| Compound | Symmetry | Case | Method | Remark | Surface energy per unit area [J/m²] |
|---|---|---|---|---|---|
| Mg2AgInSe4 | Cm | (010) surface, 6.4 Å film | GGA-PBEsol | - | 0.42 |
| (1 0 0) ordered Hg0.6Zn0.4Te surface | Imm2, No. 44 | 8.9 Å thick | PET-OMat-S (machine-learned potential) | - | 0.13 |
| (1 1 0) ordered Zr0.8Ti0.2Zn surface | P4/mmm, No. 123 | 6.9 Å thick | DFT-LDA | doubtful: it includes the strain energy of another functional's geometry | 1.98 |
| (1 1 0) FeLiSi2O6 surface | C2/c, No. 15 | 12.6 Å thick | rigid-ion Morse (force field) | not the ground state | 1.96 |
| SrPtZn | P-62m | (10-10) surface, 6.3 Å film | HSE06 hybrid DFT | doubtful: it includes the strain energy of another functional's geometry | 0.82 |
| (0 0 1) CuNi surface | I41/amd, No. 141 | 5.2 Å thick | PET-OMat-S (machine-learned potential) | - | 2.08 |
| BaRhPtIn2 | P4/nmm | (100) surface, 9.3 Å film | optB88-vdW | doubtful: it includes the strain energy of another functional's geometry | 0.95 |
| (11-20) NiCo2Fe3 surface | P3m1, No. 156 | 4.9 Å thick | HISS | not the ground state; doubtful: it includes the strain energy of another functional's geometry | 1.35 |
| Ba4SbBiO | I4mm | (100) surface, 7.8 Å film | GGA-PBEsol | - | 0.63 |
| (1 1 0) Z-phase CrNbN surface | - | 4.2 Å thick | PET-OMat-S (machine-learned potential) | - | 1.66 |
| (0 1 0) CsBF4 surface | Pnma, No. 62 | 8.7 Å thick | HSE06 hybrid DFT | - | 0.14 |
| (11-20) VMnCsCl6 surface | P312, No. 149 | 12.6 Å thick | r2SCAN+rVV10 | doubtful: it includes the strain energy of another functional's geometry | 0.18 |
| (1 0 0) ordered Mg0.2Hg0.8S0.2Te0.8 surface | I-4m2, No. 119 | 9.1 Å thick | GGA-PBEsol | - | 0.19 |
| (1 1 0) Ga2Si2O7 surface | C2/m, No. 12 | 4.8 Å thick | r2SCAN+D4 | - | 0.82 |
| (1 1 0) CuAgLa surface | C2/m, No. 12 | 7.7 Å thick | WC | doubtful: it includes the strain energy of another functional's geometry | 1.49 |
| (1 0 1) YLa4Mg5 surface | P4/mmm, No. 123 | 11.4 Å thick | HSE06 hybrid DFT | doubtful: it includes the strain energy of another functional's geometry | 0.92 |
| (1 0 1) CuAu-type IrNb surface | - | 4.6 Å thick | r2SCAN+SOC | doubtful: it includes the strain energy of another functional's geometry | 2.22 |
| (0 0 1) Pt8Te surface | I4/mmm, No. 139 | 4.0 Å thick | r2SCAN meta-GGA | - | 1.64 |
| (1 0 0) Al3Zr2 surface | Fdd2, No. 43 | 4.8 Å thick | DFT-LDA | doubtful: it includes the strain energy of another functional's geometry | 1.97 |
| WFePt2 | P4/mmm | (110) surface, 3.8 Å film | MACE-MPA-0 (machine-learned potential) | - | 2.26 |
| (1 1 0) ordered YGa0.2Al0.8 surface | P4/mmm, No. 123 | 5.0 Å thick | DFT-LDA | doubtful: it includes the strain energy of another functional's geometry | 1.33 |
| (0 1 0) V5Nb3 surface | Cmmm, No. 65 | 11.1 Å thick | GGA-PBEsol | - | 2.50 |
| (11-20) Pt2SrSi surface | P6222, No. 180 | 7.2 Å thick | GGA-PBEsol | - | 1.50 |
| (1 1 0) Al2Au2U surface | Cmme, No. 67 | 4.3 Å thick | HSE03 | not the ground state; doubtful: it includes the strain energy of another functional's geometry | 1.26 |
| (1 0 1) Rb2TeBr4I2 surface | I4/m, No. 87 | 6.4 Å thick | BEEF-vdW | doubtful: it includes the strain energy of another functional's geometry | 0.10 |
| La2NiAgZn | P21/m | (001) surface, 20.7 Å film | SG4 | doubtful: it includes the strain energy of another functional's geometry | 0.82 |
| (11-20) LiKS surface | P63/mmc, No. 194 | 10.4 Å thick | PET-OMat-S (machine-learned potential) | - | 0.46 |
| In2GaP2Sb | I-4m2 | (100) surface, 4.2 Å film | r2SCAN meta-GGA | - | 0.47 |
| (11-20) GaYGe surface | P3m1, No. 156 | 8.2 Å thick | GGA-PBEsol | doubtful: the cells may differ in a second way, such as a distortion that only some of them made, so their differences needn't come from the stated change | 0.96 |
| (1 1 0) GaFeRuHf surface | F-43m, No. 216 | 8.6 Å thick | SevenNet-l3i5 (machine-learned potential) | - | 1.66 |
| (1 0 0) perovskite HfSrS3 surface | - | 10.6 Å thick | PET-OMat-S+D3(BJ) (machine-learned potential) | - | 0.82 |
| (1 0 0) AlIr2NbCa surface | I-4m2, No. 119 | 8.3 Å thick | r2SCAN+rVV10 | doubtful: it includes the strain energy of another functional's geometry | 1.87 |